Task: estimate the r2SCAN on r2SCAN+rVV10 geometries result for a surface O atom (bonded to H and Si, and to Ti of the adsorbate; level with the adsorbate-free surface's top heavy atom) beside intact adsorbed TiI4 on silanol-terminated SiO2 (α-cristobalite, (101) face) with 4.9 single ≡Si–OH sites per nm² (coverage 0.61 per nm²).
Answer: Bader effective charge of oxygen in the ground state -1.50 e and O Bader charge (core-hole state, incl. hole charge) -1.09 e